Task: estimate the r2SCAN result for FeAlB (space group #51).
Answer: Fe 3d PDOS per atom integrated over occupied states 7.0, centroid of the occupied Fe 3d PDOS (E_F = 0) -2.28 eV, Al 3p PDOS per atom integrated over occupied states 2.0, centroid of the occupied Al 3p PDOS (E_F = 0) -5.50 eV, B 2p PDOS per atom integrated over occupied states 2.7 and centroid of the occupied B 2p PDOS (E_F = 0) -4.70 eV

Task: estimate the r2SCAN result for SrMg2ZnIn (space group #107).
Answer: Zn 3d PDOS per atom integrated over occupied states 10, centroid of the occupied Zn 3d PDOS (E_F = 0) -7.28 eV, In 5s PDOS per atom integrated over occupied states 1.7, centroid of the occupied In 5s PDOS (E_F = 0) -5.43 eV, In 5p PDOS per atom integrated over occupied states 3.5 and centroid of the occupied In 5p PDOS (E_F = 0) -1.63 eV

Task: estimate the r2SCAN result for Y6Ag2In (space group #71).
Answer: Y 4d PDOS per atom integrated over occupied states 2.0, centroid of the occupied Y 4d PDOS (E_F = 0) -1.29 eV, Ag 4d PDOS per atom integrated over occupied states 9.7, centroid of the occupied Ag 4d PDOS (E_F = 0) -5.47 eV, In 5s PDOS per atom integrated over occupied states 1.2 and centroid of the occupied In 5s PDOS (E_F = 0) -5.73 eV

Task: estimate the r2SCAN result for CaY2PdO6 (space group #14).
Answer: Y 4d PDOS per atom integrated over occupied states 1.2, mean energy of the filled yttrium 4d states measured from the valence band edge -2.78 eV, Pd 4d PDOS per atom integrated over occupied states 7.8, mean energy of the filled palladium 4d states measured from the valence band edge -3.59 eV, O 2p PDOS per atom integrated over occupied states 5.0 and mean energy of the filled oxygen 2p states measured from the valence band edge -2.31 eV

Q: What does r2SCAN+U give for BaNpTiO6 (space group P-31c)?
A: The Ba 5p PDOS per atom integrated over occupied states is 5.9, the mean energy of the filled barium 5p states measured from the valence band edge is -10.50 eV, the Np 6d PDOS per atom integrated over occupied states is 1.6, the mean energy of the filled neptunium 6d states measured from the valence band edge is -3.55 eV, the Np 5f PDOS per atom integrated over occupied states is 3.5 and the mean energy of the filled neptunium 5f states measured from the valence band edge is -1.58 eV.

Task: estimate the r2SCAN+rVV10 result for KCuMgSe2 (space group #13).
Answer: K 3p PDOS per atom integrated over occupied states 6.0, mean energy of the filled potassium 3p states measured from the valence band edge -13.86 eV, Cu 3d PDOS per atom integrated over occupied states 9.8, mean energy of the filled copper 3d states measured from the valence band edge -1.36 eV, Se 4p PDOS per atom integrated over occupied states 5.2 and mean energy of the filled selenium 4p states measured from the valence band edge -2.28 eV

Q: What does r2SCAN give for La3CuAl3Ge2 (space group #189)?
A: The La 5d PDOS per atom integrated over occupied states is 2.3, the centroid of the occupied La 5d PDOS (E_F = 0) is -2.26 eV, the La 4f PDOS per atom integrated over occupied states is 0.2, the centroid of the occupied La 4f PDOS (E_F = 0) is -1.63 eV, the Cu 3d PDOS per atom integrated over occupied states is 9.7 and the centroid of the occupied Cu 3d PDOS (E_F = 0) is -3.44 eV.

Task: estimate the r2SCAN result for MgIn14Sn (space group Amm2).
Answer: In 5s PDOS per atom integrated over occupied states 1.3, centroid of the occupied In 5s PDOS (E_F = 0) -4.51 eV, In 5p PDOS per atom integrated over occupied states 1.8, centroid of the occupied In 5p PDOS (E_F = 0) -3.62 eV, Sn 5s PDOS per atom integrated over occupied states 1.6 and centroid of the occupied Sn 5s PDOS (E_F = 0) -6.54 eV

Q: What does r2SCAN+rVV10 give for Cs2HgH2Br6 (space group C2/m)?
A: The Br 4p PDOS per atom integrated over occupied states is 5.5 and the mean energy of the filled bromine 4p states measured from the valence band edge is -1.92 eV.

Task: estimate the r2SCAN+rVV10 result for C8H16N2O6 (space group #14).
Answer: C 2p PDOS per atom integrated over occupied states 2.5, mean energy of the filled carbon 2p states measured from the valence band edge -6.19 eV, H 1s PDOS per atom integrated over occupied states 0.5, mean energy of the filled hydrogen 1s states measured from the valence band edge -6.76 eV, O 2p PDOS per atom integrated over occupied states 4.8 and mean energy of the filled oxygen 2p states measured from the valence band edge -4.22 eV

Q: What does r2SCAN give for TbRhSb (space group #62)?
A: The Sb 5p PDOS per atom integrated over occupied states is 3.5 and the centroid of the occupied Sb 5p PDOS (E_F = 0) is -3.61 eV.

Task: estimate the r2SCAN result for UFe2Al10 (space group #63).
Answer: U 6d PDOS per atom integrated over occupied states 3.1, centroid of the occupied U 6d PDOS (E_F = 0) -3.06 eV, U 5f PDOS per atom integrated over occupied states 3.0, centroid of the occupied U 5f PDOS (E_F = 0) -0.52 eV, Fe 3d PDOS per atom integrated over occupied states 7.1 and centroid of the occupied Fe 3d PDOS (E_F = 0) -1.60 eV

Task: estimate the r2SCAN+U result for Na3MnSiO4(CO3) (space group #11).
Answer: O 2p PDOS per atom integrated over occupied states 5.0 and mean energy of the filled oxygen 2p states measured from the valence band edge -3.20 eV

Q: What does r2SCAN give for Yb2PtGe6 (space group #38)?
A: The Yb 5d PDOS per atom integrated over occupied states is 2.0, the centroid of the occupied Yb 5d PDOS (E_F = 0) is -3.95 eV, the Yb 4f PDOS per atom integrated over occupied states is 13.7, the centroid of the occupied Yb 4f PDOS (E_F = 0) is -0.35 eV, the Pt 5d PDOS per atom integrated over occupied states is 8.9 and the centroid of the occupied Pt 5d PDOS (E_F = 0) is -4.25 eV.

Q: What does r2SCAN give for Sr2Au5Sn2 (space group #12)?
A: The Au 5d PDOS per atom integrated over occupied states is 9.7, the centroid of the occupied Au 5d PDOS (E_F = 0) is -4.71 eV, the Sn 5s PDOS per atom integrated over occupied states is 1.7, the centroid of the occupied Sn 5s PDOS (E_F = 0) is -7.47 eV, the Sn 5p PDOS per atom integrated over occupied states is 3.1 and the centroid of the occupied Sn 5p PDOS (E_F = 0) is -3.38 eV.

Q: What does r2SCAN+rVV10 give for PuTeO5 (space group Pbcm)?
A: The Pu 6d PDOS per atom integrated over occupied states is 1.5, the mean energy of the filled plutonium 6d states measured from the valence band edge is -3.86 eV, the Pu 5f PDOS per atom integrated over occupied states is 4.8, the mean energy of the filled plutonium 5f states measured from the valence band edge is -1.77 eV, the Te 5s PDOS per atom integrated over occupied states is 1.4 and the mean energy of the filled tellurium 5s states measured from the valence band edge is -8.01 eV.